GaP (gallium phosphide) in R-3m by WC -> harmonic mean of the directional hole effective masses 0.215 mₑ; vs measured: GaP (sphalerite, F-43m): hole mass 0.67 m_e